DFT results

Calculations on (21-31) twin in hcp Ru doped with Cu at the boundary (1 solute atom per 0.93 nm²) with r2SCAN (remark: this method missed its lab check) yield an impurity segregation energy from substitutional solution in bulk ruthenium, energetically most favourable site (negative if bound) of -0.70 eV.